orthorhombic GeSiO4 in Cmmm, #65 was studied in GGA-PBEsol (remark: without LO-TO splitting), where its highest-frequency Γ mode without LO–TO splitting equals 879 cm⁻¹.
Within PET-OMAD-S+D3(BJ) (machine-learned potential), SiNH6F in R3m (remark: without LO-TO splitting) is found to have a highest-frequency Γ mode without LO–TO splitting of 2759 cm⁻¹.